First-principles data

* InGaZnO4 (R3m) with Se on 6.25% of the O sites (3.1×10²¹ cm⁻³), crystal with Ga and Zn in separate layers, periodic array of neutral dopants, site beside 1 Ga and 3 Zn, at the undoped r2SCAN lattice, site symmetry 3m, no spin-orbit coupling: HSE06 on r2SCAN geometries (remark: not checked against measurements) calculated host bandgap before doping 2.996 eV
* Si-substituted R3m InGaZnO₄ (Ga-site fraction 6.25%, dopant density 7.7×10²⁰ cm⁻³), crystal with Ga and Zn in separate layers, periodic array of neutral dopants, at the undoped r2SCAN lattice, no spin-orbit coupling: r2SCAN (remark: not checked against measurements) calculated host bandgap before doping 1.746 eV
* ZnO (P63mc) with Ge on 1.39% of the Zn sites (5.9×10²⁰ cm⁻³), periodic array of neutral dopants, at the undoped r2SCAN lattice, no spin-orbit coupling: LAK on r2SCAN geometries (remark: not checked against measurements) calculated host bandgap before doping 1.463 eV
* 3C-SiC crystal (F-43m) with 1.5×10²¹ indium atoms per cubic centimeter incorporated on 3.12% of its carbon sites, periodic array of neutral dopants, at the undoped r2SCAN lattice, no spin-orbit coupling: LAK on r2SCAN geometries (remark: not checked against measurements) calculated host bandgap before doping 2.134 eV
* 4H-SiC (P63mc) with a substitutional As concentration of 3.0×10²¹/cm³ (6.25% of C lattice sites), periodic array of neutral dopants, site beside 4 Si (hexagonal), at the undoped r2SCAN lattice, site symmetry 3m, no spin-orbit coupling: HSE06 on r2SCAN geometries (remark: not checked against measurements) calculated host bandgap before doping 3.137 eV
* indium-doped 3C-SiC (F-43m) with [In_C] = 7.6×10²⁰ cm⁻³ (1.56% of that sublattice), periodic array of neutral dopants, at the undoped r2SCAN lattice, no spin-orbit coupling: r2SCAN (remark: not checked against measurements) calculated host bandgap before doping 1.720 eV
* 4H-SiC (P63mc) with a substitutional B concentration of 1.0×10²¹/cm³ (2.08% of Si lattice sites), periodic array of neutral dopants, site beside 4 C (hexagonal), at the undoped r2SCAN lattice, site symmetry 3m, no spin-orbit coupling: HSE06 on r2SCAN geometries (remark: not checked against measurements) calculated host bandgap before doping 3.136 eV
* N-doped Si₃Ge (P-4m2, 6.25% of Ge sites substituted, 7.5×10²⁰ cm⁻³), ordered alloy, periodic array of neutral dopants, at the undoped r2SCAN lattice, site symmetry m, no spin-orbit coupling: HSE06 on r2SCAN geometries (remark: not checked against measurements) calculated host bandgap before doping 0.907 eV
* 0.463 at.% In-substituted Ge (Fd-3m, impurity density 2.0×10²⁰ cm⁻³), periodic array of neutral dopants, at the undoped r2SCAN lattice, no spin-orbit coupling, conduction band edge taken at L: LAK on r2SCAN geometries (remark: not checked against measurements) calculated host bandgap before doping 0.754 eV
* Ta-doped SnO₂ (P42/mnm, 3.12% of Sn sites substituted, 8.6×10²⁰ cm⁻³), periodic array of neutral dopants, at the undoped r2SCAN lattice, no spin-orbit coupling: r2SCAN (remark: not checked against measurements) calculated host bandgap before doping 1.787 eV
* InP (F-43m) with Ge on 3.12% of the In sites (6.1×10²⁰ cm⁻³), periodic array of neutral dopants, at the undoped r2SCAN+rVV10 lattice, no spin-orbit coupling: LAK on r2SCAN geometries (remark: not checked against measurements) calculated host bandgap before doping 1.605 eV
* 1.85 at.% Sn-substituted Ge (Fd-3m, impurity density 8.1×10²⁰ cm⁻³), periodic array of neutral dopants, at the undoped r2SCAN lattice, no spin-orbit coupling, conduction band edge taken at L: r2SCAN (remark: not checked against measurements; the band edge that is followed isn't the host's outermost in this method) calculated host bandgap before doping 0.448 eV
* 3C-SiC (F-43m) with N on 6.25% of the Si sites (3.0×10²¹ cm⁻³), periodic array of neutral dopants, at the undoped r2SCAN lattice, site symmetry 3m, no spin-orbit coupling: r2SCAN (remark: not checked against measurements) calculated host bandgap before doping 1.720 eV, calculated gap between occupied and unoccupied bands of the doped supercell at the sampled k-points 0.465 eV
* 4H-SiC (P63mc) doped with 7.6×10²⁰ cm⁻³ Bi (1.56% of the Si sublattice), periodic array of neutral dopants, site beside 4 C (quasi-cubic), at the undoped r2SCAN lattice, site symmetry 3m, no spin-orbit coupling: HSE06 on r2SCAN geometries (remark: not checked against measurements) calculated host bandgap before doping 3.136 eV
* diamond-cubic Ge (Fd-3m) with 3.12% of its atoms replaced by Pb (1.4×10²¹ cm⁻³), periodic array of neutral dopants, at the undoped r2SCAN lattice, no spin-orbit coupling, conduction band edge taken at L: HSE06 on r2SCAN geometries (remark: not checked against measurements; the band edge that is followed isn't the host's outermost in this method) calculated host bandgap before doping 0.733 eV
* Si (Fd-3m) with Al on 1.85% of the Si sites (9.2×10²⁰ cm⁻³), periodic array of neutral dopants, at the undoped r2SCAN lattice, no spin-orbit coupling: TASK on r2SCAN geometries (remark: not checked against measurements) calculated host bandgap before doping 1.024 eV
* In-doped Si₃Ge (P-4m2, 6.25% of Ge sites substituted, 7.5×10²⁰ cm⁻³), ordered alloy, periodic array of neutral dopants, at the undoped r2SCAN lattice, no spin-orbit coupling: TASK on r2SCAN geometries (remark: not checked against measurements) calculated host bandgap before doping 0.757 eV
* Ti-doped InGaZnO₄ (R3m, 25% of In sites substituted, 3.1×10²¹ cm⁻³), crystal with Ga and Zn in separate layers, periodic array of neutral dopants, at the undoped r2SCAN lattice, no spin-orbit coupling: TASK on r2SCAN geometries (remark: not checked against measurements) calculated host bandgap before doping 2.669 eV
* 4H-SiC (P63mc) with Ga on 1.56% of the Si sites (7.6×10²⁰ cm⁻³), periodic array of neutral dopants, site beside 4 C (hexagonal), at the undoped r2SCAN lattice, site symmetry 3m, no spin-orbit coupling: HSE06 on r2SCAN geometries (remark: not checked against measurements) calculated host bandgap before doping 3.136 eV
* 4H-SiC (P63mc) with a substitutional Al concentration of 3.0×10²¹/cm³ (6.25% of C lattice sites), periodic array of neutral dopants, site beside 4 Si (hexagonal), at the undoped r2SCAN lattice, site symmetry 3m, no spin-orbit coupling: HSE06 on r2SCAN geometries (remark: not checked against measurements) calculated host bandgap before doping 3.137 eV
* 2H-WSe₂ (P63/mmc) substitutionally doped with arsenic to 5.0×10²⁰ cm⁻³ (1.56% of the selenium sites), bulk layered crystal, periodic array of neutral dopants, at the undoped r2SCAN+rVV10 lattice, no spin-orbit coupling: LAK on r2SCAN+rVV10 geometries (remark: not checked against measurements) calculated host bandgap before doping 1.201 eV
* Sb-substituted In₂O₃ (Ia-3, 6.25% of the In sublattice, dopant concentration 1.9×10²¹ cm⁻³), periodic array of neutral dopants, site beside 6 O, at the undoped r2SCAN lattice, no spin-orbit coupling: HSE06 on r2SCAN geometries (remark: not checked against measurements) calculated host bandgap before doping 2.587 eV, calculated gap between occupied and unoccupied bands of the doped supercell at the sampled k-points 1.367 eV
* 2H-WS₂ (P63/mmc) substitutionally doped with nitrogen to 7.7×10²⁰ cm⁻³ (2.08% of the sulfur sites), bulk layered crystal, periodic array of neutral dopants, at the undoped r2SCAN+rVV10 lattice, no spin-orbit coupling: HSE06 on r2SCAN+rVV10 geometries (remark: not checked against measurements) calculated host bandgap before doping 1.576 eV
* 4H-SiC (P63mc) with a substitutional In concentration of 3.0×10²¹/cm³ (6.25% of Si lattice sites), periodic array of neutral dopants, site beside 4 C (hexagonal), at the undoped r2SCAN lattice, site symmetry 3m, no spin-orbit coupling: HSE06 on r2SCAN geometries (remark: not checked against measurements) calculated host bandgap before doping 3.137 eV